Simulation summary

formula  symmetry  system  functional  remark  result
tetragonal CuSr<sub>2</sub>LiO<sub>4</sub>  P4/mmm  -  PBEsol  -  mean atomic volume 13.0 Å3/atom
tetragonal Co<sub>2</sub>MoB<sub>2</sub>  I4/mmm  -  PET-OMat-S (machine-learned potential)  -  C44 165.7 GPa; Hill-averaged Poisson ratio 0.268; isotropic aggregate V<sub>P</sub> 7.613 km/s; polycrystalline transverse sound velocity 4.286 km/s; elastic Debye temperature θ<sub>D</sub> 674.4 K
monoclinic MoNbSi<sub>4</sub>  C2/m  -  PET-OMAD-S (machine-learned potential)  -  formation energy per atom -0.58 eV atom⁻¹
Ge2SiN4  Fd-3m  -  DD-RSH-CAM  -  computed minimum direct band gap 3.668 eV
tetragonal MgSb<sub>2</sub>  I4<sub>1</sub>22  -  rMS-RPBEl  -  hole effective mass (harmonic mean over directions) 0.206 m₀
Heusler AlRh<sub>2</sub>Mn  -  -  OFR2  -  mean atomic volume 13.3 Å3/atom
CuAgIn4  P4/mmm  -  PBEsol  -  electronic density of states near the Fermi level (within about 0.2 eV) 0.357 states/eV per atom
tetragonal AlGa<sub>3</sub>In<sub>4</sub>Sb<sub>8</sub>  P-4m2  -  TPSS  -  computed band gap 0.00 eV
trigonal MoTi<sub>2</sub>HfN<sub>4</sub>  P3m1  -  revTPSS  -  computed band gap 0.00 eV
orthorhombic In<sub>5</sub>P<sub>4</sub>Sb  Imm2  -3.6% biaxial strain parallel to (100)  HSE06  -  computed band gap 1.05 eV
rhombohedral ScAg<sub>2</sub>NaCl<sub>6</sub>  R-3  -  LDA  -  E<sub>mix</sub> (ref. Na<sub>3</sub>ScCl<sub>6</sub> and Ag<sub>3</sub>ScCl<sub>6</sub>, both R-3) -2.060 meV atom⁻¹
tetragonal AlInZn  P4/nmm  -  PBEsol  -  density 6.085 g/cm^3; ⟨d<sub>NN</sub>⟩ 2.668 Å; ⟨d⟩ from the Al site to its 8 NNs 2.754 Å
tetragonal Mo<sub>2</sub>NbTa<sub>3</sub>  P4/mmm  -  MACE-MPA-0 (machine-learned potential)  -  bulk elastic modulus 233 GPa
PdSn2  Pnnm  -  BEEF-vdW  -  bulk elastic modulus 63 GPa
Zr2InN  R3m  -  r2SCAN+SOC  -  mean atomic volume 17.5 Å3/atom
BiMoN3  Cmcm  -3% biaxial strain in the (001) plane, other dimensions held  r²SCAN  -  minimum optical phonon frequency ω<sub>min</sub> at the Γ point (imaginary modes negative) 50.04 cm-1
tetragonal CuSrAsF  P4/nmm  +2.25% [100]/[001] shear strain  r²SCAN  -  ⟨d<sub>NN</sub>⟩ 2.446 Å; minimum first-shell coordination distance d<sub>min</sub> of As 2.424 Å; maximum distance from As to its first-shell neighbors 2.433 Å
Al4S4TeSe  Imm2  -  SOGGA  -  mean electronic dielectric constant ε<sub>∞</sub> 5.217; directionally averaged long-wavelength refractive index 2.284
RuSF  P3m1  -  PBEsol+DMFT  -  largest paramagnetic-state d-shell local moment at long times 0.281 μ_B; highest instantaneous on-site magnetic moment of the d electrons 1.510 μ_B; quasiparticle mass enhancement 1.284
rhombohedral Al<sub>4</sub>GaAs<sub>3</sub>Sb<sub>2</sub>  R3m  -  LDA  -  computed minimum direct band gap 0.602 eV
trigonal ZnAuLaP<sub>2</sub>  P3m1  lattice parameters set to LaAuZnAs<sub>2</sub> values  SCAN+rVV10  -  electronic density of states near the Fermi level (within about 0.2 eV) 0.057 states/eV per atom
rhombohedral TiVCN  R3m  5 GPa  r²SCAN  -  unit cell dimension a 2.947 Å; length of lattice vector c 14.52 Å; density 5.691 g/cm^3; ⟨d<sub>NN</sub>⟩ 2.072 Å; minimum first-shell coordination distance d<sub>min</sub> of C 2.047 Å; maximum distance from C to its first-shell neighbors 2.095 Å
tetragonal Al<sub>2</sub>Co<sub>3</sub>Zr  P4/mmm  -  PBEsol  -  mean atomic volume 12.6 Å3/atom
tetragonal AgLaOSe  P4/nmm  -  DD-RSH-CAM  -  computed band gap 2.62 eV
rhombohedral Sn<sub>2</sub>LiNaBr<sub>6</sub>  R3  -  HSE06  without LO-TO splitting  maximum zone-center phonon frequency (no LO-TO splitting) 208 cm-1
tetragonal Ti<sub>2</sub>W<sub>2</sub>GeSi<sub>7</sub>  P4mm  -  HSE06  -  electronic density of states near the Fermi level (within about 0.4 eV) 0.257 states/eV per atom
Y3TaN4  Cmmm  -  r²SCAN  -  electronic density of states near the Fermi level (within about 0.2 eV) 0.210 states/eV per atom
triclinic Au<sub>2</sub>BaSiTe<sub>3</sub>Se  P1  uniaxial strain ε = +0.8% along [100]  PBEsol  -  minimum optical phonon frequency ω<sub>min</sub> at the Γ point (imaginary modes negative) 22.22 cm-1
trigonal Zn<sub>2</sub>CaSrSi<sub>2</sub>  P-3m1  -  HSE06  doubtful: it includes the strain energy of another functional's geometry  formation energy per atom -0.45 eV atom⁻¹
monoclinic AuAgBa<sub>2</sub>Sb<sub>2</sub>  Pc  uniaxial strain ε = +1% along [100]  HSE06  -  computed minimum direct band gap 0.459 eV
Na2Li2SnO4  C2/m  -  r²SCAN  -  ⟨d⟩ from the Na site to its 18 NNs 3.013 Å
K5AuCl4  C2/m  -  r²SCAN  without LO-TO splitting  maximum zone-center phonon frequency (no LO-TO splitting) 162 cm-1